Crystal & Symmetry & Theory & Remark & Formation energy from the elements [eV/atom] & observed \\
\hline
Pb$_4$SnGe$_5$ & R3m & r²SCAN & - & 0.2 & - \\
Ni2Ge & P63/mmc & r2SCAN+rVV10 & - & -0.3 & Ni2Ge (Pnma): formation enthalpy -26.3 kcal/mol (298 K) \\
Zn$_3$LiPd$_2$Y$_6$ & I4mm & BLYP & doubtful: it includes the strain energy of another functional's geometry & -0.5 & - \\
NiNb & P4/mmm & HSE & - & -0.1 & NiNb (phase not stated): formation enthalpy -45.2 kJ/mol \\